DFT results

Sn$_{2}$Ni$_{2}$Ba (space group P4/nmm, tetragonal) by r2SCAN => EFG V$_{zz}$ (Ba) 1.13 ×10²¹ V/m², η$_{Q}$(Ba) 0.00, magnitude of C$_{Q}$(Ba) 6.42 MHz, highest-frequency Ba NQR line 3.21 MHz
ordered Ba$_{2}$SeI$_{0.5}$Br$_{0.5}$ (space group P2/m, monoclinic) by r2SCAN+rVV10 => EFG V$_{zz}$ (I) 1.45 ×10²¹ V/m², η$_{Q}$(I) 0.62, magnitude of C$_{Q}$(I) 24.1 MHz, highest-frequency I NQR line 6.79 MHz, EFG V$_{zz}$ (Br) -0.65 ×10²¹ V/m², η$_{Q}$(Br) 0.32
CuC12N4H8Br2 (space group P-1) by r2SCAN+rVV10 => EFG V$_{zz}$ (Cu) -8.52 ×10²¹ V/m², η$_{Q}$(Cu) 0.03, magnitude of C$_{Q}$(Cu) 45.3 MHz, highest-frequency Cu NQR line 22.7 MHz, EFG V$_{zz}$ (Br) 27.7 ×10²¹ V/m², η$_{Q}$(Br) 0.10
TiPt4Al3 (space group Pmma) by r2SCAN => EFG V$_{zz}$ (Ti) 1.40 ×10²¹ V/m², η$_{Q}$(Ti) 0.35, magnitude of C$_{Q}$(Ti) 8.34 MHz, highest-frequency Ti NQR line 1.76 MHz